DFT results

Task: estimate the HSE result for interstitial O in a-InGaZnO4 at a reduced density of 4.75 g/cm³ (EF = E_CBM, μ_O = ½E(O2), peroxide site, bond lengths at q = 0: O(1)–Zn 1.92 Å, O(1)–In 2.20 Å, O(2)–In 2.14 and 2.31 Å) (remark: a learned potential made the glass; not checked against measurements, and a related check on crystals missed; one site in one model; includes a lasting rearrangement of the glass).
Answer: formation energy (charge 0) 0.73 eV

Q: What does GGA-PBEsol give for interstitial fluorine (F_i) diffusion in low quartz (SiO2) (path: the lowest for long-range travel along one line, charge -1) (remark: a rival form or path lies close; not checked against measurements)?
A: The lowest principal value of the saddle's elastic dipole less the ground state's orientation average (positive if it expands the crystal) is -5.6 eV, the middle principal value of the saddle's elastic dipole less the ground state's orientation average (positive if it expands the crystal) is -1.8 eV and the highest principal value of the saddle's elastic dipole less the ground state's orientation average (positive if it expands the crystal) is 4.5 eV.

Task: estimate the PBEsol on r2SCAN geometries result for the model's 30 Al atoms bonded to four O in the amorphous Al2O3 in a stack of sandwich of non-crystalline Al2O3 between tungsten (110) slabs enriched in oxygen by 6.2 atoms per nm² (remark: atoms' shifts narrowly missed their lab check; one small model of the interface; the stack has a lower, rebuilt form; the shift's zero is unsure by a few tenths of an eV; the frozen core made Al's shifts 12% off in test molecules).
Answer: mean initial-state Al 2p binding-energy shift (relative to the mean line 3 to 5.5 Å from the metal in the amorphous Al2O3) -0.14 eV, lowest initial-state Al 2p binding-energy shift (relative to the mean line 3 to 5.5 Å from the metal in the amorphous Al2O3) -0.95 eV and highest initial-state Al 2p binding-energy shift (relative to the mean line 3 to 5.5 Å from the metal in the amorphous Al2O3) 0.55 eV

Q: What does ωB97X-D3(BJ) give for gaseous Rh(NH2)(OAc)2⁻ (doublet, rearranged, anion of: bis(acetato)(amido)rhodium)?
A: The zero-point energy is 3.485 eV.